ordered Mg0.5Zn0.5Te in R3m, No. 160 was studied in r²SCAN+rVV10, where its net moment equals 0.00 μB per atom. Al3 Te5 in P2_1/c, No. 14 was studied in r²SCAN, where its density equals 4.49 g/cm³, its energy above competing phases equals 35 meV/atom and its cohesive energy equals 3.26 eV/atom. Br2 Cd1 Sb2 in R-3m, No. 166 (temperature: 900, bands: hse06, carriers: electrons, doping: 19) was studied in AMSET without the carriers' screening of phonons (r²SCAN's bands fitted to HSE06's, with spin-orbit coupling), where its rate at which polar phonons scatter electrons in the pure crystal at 900 K equals 135.9 per ps and its Seebeck coefficient with 10¹⁹ electrons per cm³ at 900 K by AMSET equals -274 μV/K. Within r²SCAN, the (110) Al1 Fe1 Ge1 surface in I4mm, No. 107 is found to have a work function of 4.26 eV.